Simulation summary

* monoclinic ordered Ga0.125Al0.875N (Cm, no. 8), Pd_Al center, chemically ordered alloy, 2a site, 4 N neighbors, mean bond length 1.90 Å: HSE06 hybrid DFT nearest-neighbour distance d_NN of Pd (neighbour: N), charge -1 2.13 Å, off-center distance of the Pd dopant, charge state -1 0.03 Å, nearest-neighbour distance d_NN of Pd (neighbour: N), charge -2 2.16 Å, off-center distance of the Pd dopant, charge state -2 0.28 Å, nearest-neighbour distance d_NN of Pd (neighbour: N), charge -3 2.19 Å, off-center distance of the Pd dopant, charge state -3 0.40 Å